amorphous InGaZnO4, Zn atom (bonded to 5 O; 2.40 Å from the defect) at interstitial H (charge -1; as a hydroxyl; nearest metals Zn at 2.4 Å, In at 2.6 Å, In at 2.6 Å, Zn at 2.8 Å and In at 3.2 Å); LAK on r2SCAN geometries (remark: such values missed their lab check; a learned potential made the glass; it may ionize in a larger cell; metals trap two of the electrons, and in HSE06 such forms are almost never as stable as charge +1; includes a lasting rearrangement of the glass); ⁶⁷Zn C_Q -14.6 MHz